Simulation summary

Q: What does PBEsol on r2SCAN+rVV10 geometries give for a freestanding (001)-oriented monoclinic HfO2 (P21/c) thin film with a thickness of 6 cation layers (2×1 cell, bare, doped with 1 N for O and 1 F for O per 53 Å² cell, dopants in the second cation layer) (remark: the same calculation in r2SCAN+rVV10 missed its lab check)?
A: The ΔE_seg referenced to the centre of the slab (negative favours segregation) is -0.033 eV per N.

Task: estimate the PBEsol on r2SCAN+rVV10 geometries result for a slab model of the orthorhombic Pca21 Hf0.5Zr0.5O2 (111) surface (free-standing, 6 cation layers) (polar axis c, Hf and Zr in alternate planes, with 1 × (OH⁻ added on the positive face and H⁺ added on the negative face), doped with 2 N for O and 1 O vacancy per 45 Å² cell, dopants in the outermost cation layer at the polarization's negative face) (remark: the same calculation in r2SCAN+rVV10 missed its lab check; includes a lasting rearrangement of the host).
Answer: ΔE_seg referenced to the centre of the slab (negative favours segregation) -0.603 eV per N

Task: estimate the PBEsol on r2SCAN+rVV10 geometries result for a free-standing (101) film of 6 cation layers cut from tetragonal (P42/nmc) ZrO2 (indexed on a 3.6 × 3.6 × 5.2 Å cell, with 2 H2O taken up on each face, doped with 2 N for O and 1 O vacancy per 45 Å² cell, dopants in the outermost cation layer) (remark: the same calculation in r2SCAN+rVV10 missed its lab check).
Answer: ΔE_seg referenced to the centre of the slab (negative favours segregation) -1.544 eV per N